Calculated properties

DFT-r2SCAN gives C on As's site with added H near the interface of Al2O3 on As-terminated In0.5Ga0.5As(001) (in the In<sub>0.5</sub>Ga<sub>0.5</sub>As, 3.8 Å away from interface 1 with Al<sub>2</sub>O<sub>3</sub>, top (001) face, arsenic termination) (remark: one site in one model; shallow levels aren't counted) a charge state stable throughout the band gap of In<sub>0.5</sub>Ga<sub>0.5</sub>As of 0.00 e.